r2SCAN with spin–orbit coupling run on BaAl(BO3)F2 in P63/m, electrons finished: S at carrier concentration 1e+18 cm⁻³ and T = 900 K = -564 μV K⁻¹, S at carrier concentration 1e+19 cm⁻³ and T = 900 K = -369 μV K⁻¹, S at carrier concentration 1e+20 cm⁻³ and T = 900 K = -199 μV K⁻¹, S at carrier concentration 1e+21 cm⁻³ and T = 900 K = -115 μV K⁻¹